First-principles data

Crystal & Space group & System & Functional & Remark & Result \\
\hline
(01-12) delafossite CuTaN$_2$ surface & R-3m & - & r2SCAN+rVV10 & - & surface energy 1.12 J m-2 \\
(0001) Ca$_3$Au$_2$ surface & R-3 & - & PBE & - & surface energy 0.59 J m-2 \\
HgZnGeS$_4$ & I-4 & - & r2SCAN+rVV10 & - & magnetization M 0.00 μ_B/atom \\
Cu3Au-type ScIr$_3$ & - & - & PBE & - & average volume per atom 15.3 Å³ per atom \\
SrPa2Ir3 & Cmcm & (010) surface & r²SCAN & - & workfunction 2.38 eV \\
CaZrS$_3$ & R-3 & - & r²SCAN & - & formation energy per atom -2.03 eV atom⁻¹ \\
BaCaSiS$_4$ & Pnma & - & r2SCAN+U, at the ground state's structure & - & estimated depth of the Eu²⁺ 5d level below the conduction band minimum 0.78 eV \\
half-Heusler YPdSb & - & - & r2SCAN+rVV10 & - & theoretical density 7.50 g/cm3; cohesive energy 5.10 eV atom⁻¹ \\
WS$_2$–MoS$_2$ alloy (30% MoS$_2$) doped with Ta to 10^20.7 cm⁻³, grown at 1100 °C, anion share 0.75 and a hydrogen partial pressure of 10^−2 bar, with a post-growth anneal at 500 °C & - & - & HSE06 defect energies with mass action & hydrogen from H2 or its compound with the anion, whichever gives it the lower chemical potential & log10 of the p-type carrier density in 1/cm³ 20.70; chemical potential excess over saturation -0.0444 eV \\
aluminate sodalite Ca$_4$Al$_6$O$_{12}$Te & - & - & r2SCAN (on a learned potential's structures, which DFT didn't relax again where its forces were small, with any size correction from that potential's own relaxations) & - & E$_m$(Cu_i) 1.95 eV \\
NbSiSb & I4/mmm & - & r²SCAN & - & theoretical density 7.30 g/cm3; energy above the convex hull of competing phases 197 meV atom⁻¹; cohesive energy 4.81 eV atom⁻¹; DOS at the Fermi level 0.46 per eV per atom \\
GaAlSeS$_2$ & R-3m & - & optB86b-vdW & - & calculated band gap E$_g$ 1.61 eV \\
La2Tl & P63/mmc & (10-10) surface & PBE & - & workfunction 2.96 eV \\
half-Heusler LiInGe & F-43m & - & r2SCAN+rVV10 & - & formation energy per atom -0.32 eV atom⁻¹ \\
Pr3Lu2Pt3 & P63/mcm & - & r²SCAN & 4f levels left out & calculated band gap E$_g$ 0.00 eV \\
(0001) TlInF$_6$ surface & R-3 & - & band alignment in G0W0 (on r2SCAN's bands) & - & G0W0 ionization potential 11.88 eV; E$_{vac}$ − E$_{CBM}$ (G0W0, most stable face) 5.92 eV \\